Within r2SCAN+rVV10, the reaction Hf-O + H2 → Hf-H + H-O of one molecule with one Hf-O bond in HfAl2O5 in non-crystalline form (at the TS of a representative 2.11 Å Hf–O bond, attacked Hf with 7 O neighbours, leaving O with 2 Al and 1 Hf at 100°, 101° to the bond) (remark: a learned potential made the glass; other bonds change too; the attacked bond doesn't fully break) is found to have a wavenumber of the imaginary mode with the remaining glass immobilised of 105 1/cm, a leaving-group distance d(Hf–O_lg) at the attacked Hf of 2.35 Å, a Hf(attacked)–H(attacking, from the molecule) distance of 2.13 Å, an attacking hydrogen–transferred hydrogen separation of 0.88 Å and a d(O_leaving–H_transferred) of 1.33 Å.